The (110) surface of cubic aluminum monophosphide (3.9 Å slab) was studied in revPBE+D3(BJ) (remark: doubtful: it includes the strain energy of another functional's geometry), where its surface energy γ equals 1.1 J m-2.
The (10-10) surface of Mn3FeTe4 [P-3m1] (3.5 Å film) was studied in DFT (PBEsol), where its surface energy γ equals 0.7 J m-2.